TiTe2 [No. 160], two-dimensional crystal, thickness of 2 layers by rev-vdW-DF2 (remark: doubtful) => conduction band minimum below the vacuum level 5.4 eV
MoAl12 [No. 204], (001) slab, 7.5-Å-thick slab by CHGNet 0.3.0 (machine-learned potential) => surface energy 0.6 J/m^2
IrPtGeSi [No. 11], (010) slab, 3.6-Å-thick slab by CHGNet 0.3.0 (machine-learned potential) => surface energy 0.9 J/m^2
Al4N2SbP [No. 6] by DFT (r2SCAN) => D_calc 3.704 g cm⁻³, ⟨dNN⟩ 2.064 Å, length of lattice vector a 5.806 Å, cell length b 3.528 Å, cell length c 6.319 Å, angle β between the conventional lattice vectors a and c 90.91 deg
Fe3O4 [I41/amd] by RPBE (remark: not the ground state) => average DOS within approximately ±0.4 eV of the Fermi level 0.885 states/eV per atom, DOS spin polarization near EF -37.37 %, largest local magnetic moment (spin contribution) 3.842 Bohr magnetons; vs observed: Fe3O4 (Fd-3m): ordered moment = 3.7 μB (powder, for Fe, 298 K, B (octahedral) site, room temperature uncertain)
hcp Re, (11-20) slab, 6.9-Å-thick slab by DFT (r2SCAN) => E_vac − EF 4.7 eV; vs observed: work function = 5.08 eV (single crystal, (11-20) face, clean surface, field emission)
CaSb2 [Cmcm], (100) surface, 11.4 Å film by DFT (PBEsol) => surface energy 0.8 J/m^2
ordered Hf0.5Zr0.5 [No. 187], (11-20) slab, 9.5-Å-thick slab by DFT (r2SCAN) => calculated band gap Eg 0.0 eV
Hf2Ti2NbN5 [Cm], neutral Ti vacancy (site 2 of 2), 30-atom cell, from the pure elements by DFT (PBE) (remark: doubtful: it includes the strain energy of another functional's geometry) => formation energy 2.4 eV
FeB-type TiSi [No. 62], (001) slab, 12.5-Å-thick slab by DFT (PBE) => average DOS within approximately ±0.2 eV of the Fermi level 0.804 states/eV per atom
PbHgTe2 [No. 160] by SCAN (remark: doubtful: it includes the strain energy of another functional's geometry) => formation energy from the elements -0.1 eV per atom
β-Ag2Te by RPBE => calculated band gap Eg 0.0 eV; vs observed: band gap = 0.06 eV (bulk)
ordered TaAs0.5P0.5 [No. 44] by r²SCAN+SOC => average DOS within approximately ±0.4 eV of the Fermi level 0.174 states/eV per atom
ordered Hf0.5Zr0.5S2 [No. 12], two-dimensional crystal, thickness of 2 layers by PBE+D3(BJ) => conduction band minimum below the vacuum level 5.3 eV
CdZn3S2Se2 [P3m1] by MACE-MPA-0+D3(BJ) (machine-learned potential) => arithmetic mean of the Voigt and Reuss shear moduli 21.74 GPa, aggregate Young's modulus Y (VRH) 58.48 GPa, C11 92.57 GPa, C12 49.56 GPa, C13 40.49 GPa, C33 120.7 GPa
cinnabar-type HgSe, (10-10) slab, 13.5-Å-thick slab by DFT (PBE) => conduction band minimum below the vacuum level 4.7 eV